First-principles data

Within r2SCAN, Si diffusion along the Σ5 (310)[001] symmetric tilt grain boundary in fcc Rh (remark: this method missed its lab check; may depend on the cell's width) is found to have an activation energy including any defect formation (along [001]) of 1.57 eV, an activation energy including any defect formation (along [1-30]) of 1.89 eV, an activation energy in the easiest direction minus the bulk's of -1.29 eV and an activation energy in the easiest direction minus the bulk's, plus the segregation energy of -1.96 eV. P GB diffusion, Σ5 (001) twist boundary in fcc Ir was studied in r2SCAN (remark: this method missed its lab check), where its activation energy including any defect formation (along [310]) equals 2.04 eV, its activation energy including any defect formation (along [-130]) equals 2.02 eV, its activation energy in the easiest direction minus the bulk's equals -0.11 eV and its activation energy in the easiest direction minus the bulk's, plus the segregation energy equals -1.73 eV. diffusion of Ta along the (10$\bar{1}$2)[1$\bar{2}$10] symmetric tilt GB in hcp Ru was studied in r2SCAN (remark: this method missed its lab check), where its activation energy including any defect formation (along [1-210]) equals 3.93 eV, its activation energy including any defect formation (along [10-1-1]) equals 4.48 eV, its activation energy in the easiest direction minus the bulk's equals -1.16 eV and its activation energy in the easiest direction minus the bulk's, plus the segregation energy equals -1.67 eV.